Measurements on CdS (F-43m) find a = 5.83 Å (cF8) and a density of 4.835 g/cm³ (hawleyite, X-ray density). zinc-blende cadmium sulfide (#216) was studied in PBEsol, where its lattice constant a equals 5.834 Å, its density equals 4.832 g/cm³, its mean distance to the nearest neighbour equals 2.526 Å and its mean distance from S to its 4 nearest neighbours equals 2.526 Å.
Within r2SCAN, sulfur-site chlorine (Cl(S)) (next to 1 Mo and 2 W) in a sheet of WMoS2Te2 (substituted fraction x = 1/12) is found to have a lattice constant a of 3.382 Å, a lattice constant b of 5.859 Å, a height between the outermost atoms of 3.446 Å, a mean distance from the doped site to its 3 nearest neighbours of 2.549 Å and a change in area per atom of 0.934 %.
Ag2PdSn (P-6m2) was studied in r2SCAN, where its lattice constant a equals 3.056 Å and its lattice constant c equals 9.291 Å.
Ni4AuSn (#12) was studied in r2SCAN, where its lattice constant a equals 8.322 Å, its lattice constant b equals 3.602 Å, its lattice constant c equals 5.528 Å, its density equals 11.63 g/cm³, its mean distance to the nearest neighbour equals 2.577 Å and its mean distance from Au to its 12 nearest neighbours equals 2.654 Å.
Within r2SCAN, oxygen-site carbon (C(O)) (4-fold site) in BaNb4O6 (#65) (substituted fraction x = 1/18) is found to have a lattice constant a of 5.946 Å, a lattice constant b of 5.942 Å, a lattice constant c of 8.208 Å, a mean distance from the doped site to its 4 nearest neighbours of 2.074 Å and a change in volume per atom of 0.426 %.
Copper-site manganese (Mn(Cu)) (next to 10 Cu and 2 Ge) in Cu8Ge (#139) (substituted fraction x = 1/24) was studied in PBEsol, where its lattice constant a equals 7.635 Å, its lattice constant c equals 3.634 Å, its mean distance from the doped site to its 12 nearest neighbours equals 2.565 Å and its change in volume per atom equals 0.569 %.
Within r2SCAN, FrAu3Se2 (P-3m1) is found to have a lattice constant a of 6.483 Å and a lattice constant c of 5.335 Å.
W3MoSe4Te4 (#187) was studied in r2SCAN+rVV10, where its lattice constant a equals 3.417 Å and its lattice constant c equals 27.38 Å.
Titanium-site yttrium (Y(Ti)) in baddeleyite-type titanium dioxide (#14) (Y doping level: 12.5%) was studied in PBEsol, where its lattice constant a equals 4.886 Å, its lattice constant b equals 4.925 Å, its lattice constant c equals 5.088 Å, its mean distance from the doped site to its 7 nearest neighbours equals 2.213 Å and its change in volume per atom equals 5.406 %.
Cd3Hg2STe4 (P1) was studied in r2SCAN, where its lattice constant a equals 4.548 Å, its lattice constant b equals 6.396 Å and its lattice constant c equals 12.04 Å.
Ba3Zn2Sn4 (C2/m) was studied in PBEsol, where its lattice constant a equals 12.85 Å, its lattice constant b equals 4.686 Å, its lattice constant c equals 9.484 Å, its density equals 5.960 g/cm³, its mean distance to the nearest neighbour equals 2.929 Å and its β of the conventional cell equals 96.91 °.
Within r2SCAN, RbIrTe2 (#166) is found to have a lattice constant a of 4.135 Å and a lattice constant c of 23.92 Å.